Computed values

Task: estimate the r2SCAN result for an As dangling bond (backed by two Ga and one Al) near the interface of Al2O3 on As-terminated GaAs(001) (1.0 Å into the GaAs from interface 2, the lower As-terminated (001) face of GaAs against Al2O3) (remark: one site in one model; the same calculation in HSE06 failed its lab check on Si and SiC).
Answer: thermodynamic charge-state transition energy (+1/-1) from the valence band top of GaAs 0.79 eV